First-principles data

compound & symmetry & method & volume per atom [Å³/atom] \\
\hline
Li$_7$CaCu & No. 99 & r2SCAN & 21.3 \\